Simulation summary

crystal & case & theory & remark & result \\
\hline
reduced-density amorphous InGaZnO$_{4}$ (ρ = 4.75 g cm⁻³) & O atom (bonded to 2 In and 1 Ga; 2.99 Å from the defect) at an O vacancy holding one H (charge -1; as H on metal; the missing O was bonded to 2 In and 1 Zn; nearest metals Zn at 1.8 Å, In at 2.3 Å, In at 2.3 Å, Ga at 3.2 Å and Ga at 3.7 Å) & r2SCAN meta-GGA & such values missed their lab check; a learned potential made the glass; metals trap two of the electrons, and in HSE06 such forms are almost never as stable as charge +1 & NQCC C_Q for ¹⁷O 5.50 MHz; electric field gradient asymmetry parameter 0.21 \\
amorphous InGaZnO_x (In/Ga/Zn molar ratio 3/1/2) & O atom (bonded to 1 In, 1 Ga and 2 Zn; 2.79 Å from the defect) at an O vacancy holding two H (charge +2; as one H on metal and a hydroxyl; the missing O was bonded to 1 In, 1 Ga and 2 Zn; nearest metals Zn at 1.7 Å, Ga at 2.0 Å, Zn at 2.1 Å, In at 3.0 Å and Ga at 3.4 Å) & r2SCAN meta-GGA & such values missed their lab check; a learned potential made the glass; includes a lasting rearrangement of the glass & NQCC C_Q for ¹⁷O -2.73 MHz; electric field gradient asymmetry parameter 0.81 \\
amorphous indium-gallium oxide (1:1 In:Ga) & O atom (bonded to 3 In at 2.07 to 2.08 Å), no defects, quench #2 & LAK on r2SCAN geometries & such values missed their lab check; a learned potential made the glass & NQCC C_Q for ¹⁷O 4.96 MHz \\
amorphous In-Ga-Zn oxide (In:Ga:Zn = 2:2:1) & O atom (bonded to 2 In and 1 Zn; 1.74 Å from the defect) at interstitial H (charge +1; as a hydroxyl; nearest metals Ga at 2.3 Å, Zn at 2.5 Å, Zn at 2.9 Å, In at 3.0 Å and In at 3.1 Å) & LAK on r2SCAN geometries & such values missed their lab check; a learned potential made the glass & NQCC C_Q for ¹⁷O 2.69 MHz \\
amorphous gallium-zinc oxide (5:1 Ga:Zn) & O atom (bonded to 3 Ga; 3.62 Å from the defect) at interstitial H (charge -1; as H on metal; nearest metals Ga at 1.6 Å, Ga at 2.5 Å, Ga at 2.8 Å, Ga at 3.0 Å and Ga at 3.3 Å) & LAK on r2SCAN geometries & such values missed their lab check; a learned potential made the glass; usually not the lowest form at this charge & NQCC C_Q for ¹⁷O 4.40 MHz \\
amorphous Ga2O3 & O atom (neighbours Ga at 1.83 Å (which has 4 O), Ga at 1.90 Å (4 O), Ga at 2.06 Å (5 O); 2.39 Å from the defect) at an O vacancy holding one H (charge +1; as H on metal; the missing O was bonded to 4 Ga; nearest metals Ga at 1.8 Å, Ga at 2.1 Å, Ga at 2.2 Å, Ga at 2.3 Å and Ga at 3.4 Å) & r2SCAN meta-GGA & such values missed their lab check; a learned potential made the glass & NQCC C_Q for ¹⁷O 6.53 MHz; electric field gradient asymmetry parameter 0.26 \\
amorphous indium-gallium oxide (1:2 In:Ga) & O atom (bonded to 2 In and 2 Ga; to 2 In and 1 Ga without the defect; 3.99 Å from the defect) at interstitial H (charge -1; as a hydroxyl; nearest metals Ga at 2.5 Å, In at 2.6 Å, Ga at 2.7 Å, In at 2.7 Å and In at 3.5 Å) & r2SCAN meta-GGA & such values missed their lab check; a learned potential made the glass; metals trap two of the electrons, and in HSE06 such forms are almost never as stable as charge +1; includes a lasting rearrangement of the glass & NQCC C_Q for ¹⁷O 2.53 MHz; electric field gradient asymmetry parameter 0.22 \\
amorphous gallium-zinc oxide (1:5 Ga:Zn) & O atom (bonded to 1 Ga and 2 Zn; 2.93 Å from the defect) at an O vacancy (charge +2; the missing O was bonded to 1 Ga and 3 Zn; nearest metals Zn at 2.1 Å, Zn at 2.2 Å, Zn at 2.3 Å, Ga at 2.4 Å and Zn at 3.5 Å) & HSE06 on r2SCAN geometries & such values missed their lab check; a learned potential made the glass; includes a lasting rearrangement of the glass & NQCC C_Q for ¹⁷O 5.16 MHz \\